Crystal	Theory	Remark	Result
Ag substitutional at the Mo site of freestanding single-layer 2H-MoS2	HSE06	a lower bound, as the guest's own compounds aren't counted; not checked against measurements	E_form of the neutral defect, Mo-rich, Ag reference: fcc bulk 7.56 eV; E_form of the neutral defect, S-rich, Ag reference: fcc bulk 4.64 eV
B on S's site in free-standing monolayer 2H-WS2	HSE06	not checked against measurements	formation energy when neutral (from α-B and α-S) 4.29 eV
an adatom of Bi on free-standing monolayer GaSe	rev-vdW-DF2	not checked against measurements	formation energy for q = 0 with μ_Bi = E(bulk Bi) 2.49 eV
S-doped puckered SnS monolayer, S on the Sn sublattice, free-standing	HSE06	the same atoms are lower as another defect; not checked against measurements	formation energy when neutral (from α-S and α-Sn) 1.68 eV; ΔEf, neutral charge state, Sn-rich conditions 2.49 eV; ΔEf, neutral charge state, S-rich conditions 0.86 eV
an adatom of Y on free-standing monolayer InSe	rev-vdW-DF2	the same atoms are lower as another defect; not checked against measurements	formation enthalpy of the neutral defect relative to hcp Y 0.65 eV
N substituting for Te in free-standing monolayer GaTe	r2SCAN+rVV10	a lower bound, as the guest's own compounds aren't counted; not checked against measurements	formation energy of the neutral defect under Ga-rich conditions, with μ_N referenced to N2 gas 1.15 eV; formation energy of the neutral defect under Te-rich conditions, with μ_N referenced to N2 gas 1.87 eV
double selenium vacancy on adjacent sites of one atomic plane in suspended monolayer 2H-MoSe2	rev-vdW-DF2	not checked against measurements	formation energy for q = 0 with μ_Se = E(bulk Se) 5.24 eV; ΔEf, neutral charge state, Mo-rich conditions 3.39 eV; ΔEf, neutral charge state, Se-rich conditions 5.24 eV
Y_N in free-standing monolayer h-BN	r2SCAN+rVV10	the same atoms are lower as another defect; not checked against measurements	formation energy when neutral (from hcp Y and N2 gas) 9.81 eV
Br_S in free-standing monolayer 1T-ZrS2	r2SCAN+rVV10	depends on the cell's size; not checked against measurements	neutral formation energy referenced to solid Br and α-S 0.18 eV
substitutional V on the Mo site next to a vacancy of Te in a freestanding 2H-MoTe2 monolayer	rev-vdW-DF2	a lower bound, as the guest's own compounds aren't counted; not checked against measurements	formation energy at q = 0 under molybdenum-rich conditions with body-centered cubic vanadium as the V source 2.55 eV; formation energy at q = 0 under tellurium-rich conditions with body-centered cubic vanadium as the V source 2.28 eV
As_S in free-standing monolayer 1T-PtS2	rev-vdW-DF2	a lower bound, as the guest's own compounds aren't counted; not checked against measurements	neutral defect formation energy under Pt-rich conditions, with μ_As referenced to solid As 0.75 eV; neutral defect formation energy under S-rich conditions, with μ_As referenced to solid As 1.24 eV
Re_Hf in free-standing monolayer 1T-HfSe2	r2SCAN+rVV10	not checked against measurements	formation energy when neutral (from hcp Re and hcp Hf) 4.62 eV
Sb substituting for Ga in free-standing monolayer GaS	r2SCAN+rVV10	a lower bound, as the guest's own compounds aren't counted; not checked against measurements	neutral defect formation energy under Ga-rich conditions, with μ_Sb referenced to solid Sb 2.96 eV; neutral defect formation energy under S-rich conditions, with μ_Sb referenced to solid Sb 1.50 eV
Ge_Se in free-standing monolayer 1T-PtSe2	HSE06	a hybrid suits the metal reservoir poorly; a lower bound, as the guest's own compounds aren't counted; not checked against measurements	formation energy of the neutral defect under Pt-rich conditions, with μ_Ge referenced to diamond-structure Ge 0.50 eV; formation energy of the neutral defect under Se-rich conditions, with μ_Ge referenced to diamond-structure Ge 1.28 eV
Si_Hf in free-standing monolayer 1T-HfS2	HSE06	a lower bound, as the guest's own compounds aren't counted; not checked against measurements	formation energy of the neutral defect under Hf-rich conditions, with μ_Si referenced to diamond-structure Si 4.33 eV; formation energy of the neutral defect under S-rich conditions, with μ_Si referenced to diamond-structure Si -0.98 eV
CH3 substituting for Se in freestanding monolayer 2H-WSe2	rev-vdW-DF2	the same atoms are lower as another defect; a lower bound, as the guest's own compounds aren't counted; not checked against measurements	E_form (neutral), W-rich, C from graphite and H from H2(g) 2.34 eV; E_form (neutral), Se-rich, C from graphite and H from H2(g) 3.08 eV
Zr vacancy (V_Zr) in an unsupported 1T-ZrSe2 monolayer	HSE06	depends on the cell's size; not checked against measurements	formation enthalpy of the neutral defect relative to hcp Zr 6.48 eV; ΔEf, neutral charge state, Zr-rich conditions 6.48 eV; ΔEf, neutral charge state, Se-rich conditions 1.77 eV
Ti_ad on free-standing monolayer PdSe2 (pentagonal)	r2SCAN+rVV10	not checked against measurements	formation enthalpy of the neutral defect relative to hcp Ti -0.40 eV
Mg on Sn's site in free-standing monolayer 1T-SnS2	rev-vdW-DF2	a lower bound, as the guest's own compounds aren't counted; not checked against measurements	zero-charge defect formation energy, tin-rich growth conditions, bulk hcp Mg as reference phase -0.22 eV; zero-charge defect formation energy, sulfur-rich growth conditions, bulk hcp Mg as reference phase -1.33 eV
adatom of H on the S face on free-standing monolayer MoSSe (Janus 2H)	HSE06	not checked against measurements	E_form (neutral, from H2 gas) 1.51 eV
Ta substitutional at the W site of freestanding single-layer 2H-WTe2	rev-vdW-DF2	not checked against measurements	ΔHf of the neutral defect from bcc Ta and bcc W -0.69 eV
W on an outer site of N in free-standing monolayer WSi2N4	r2SCAN+rVV10	not checked against measurements	formation energy when neutral (from bcc W and N2 gas) 9.11 eV